Computed values

With HISS, we obtain for C9H6AuClN3PS3 (No. 2) (remark: doubtful: the result may owe much to the strain of another method's geometry) an orientationally averaged effective hole mass (harmonic average) of 2.545 m_e.
With HSE06@PBE, we obtain for calcium nitride chloride (Ca2NCl) (No. 166) (+4.5% shear, axes [1-100] and [11-20]) a calculated E_g (direct) of 3.604 eV.
Calculations on WCu6Al5 (Cmmm) with PET-MAD-S 1.6 (machine-learned potential) yield a formation energy of -0.07 eV/atom.
Calculations on Fe2TaB (No. 63) with r2SCAN yield a v_L (polycrystal) of 6.074 km s⁻¹, a polycrystalline shear wave velocity of 3.577 km s⁻¹ and a Θ_D (elastic) of 529.0 K.